Calculated properties

* rhombohedral potassium zinc antimonide (K4ZnSb2) (R-3m, no. 166): r²SCAN+D4 electron effective mass 0.25 m0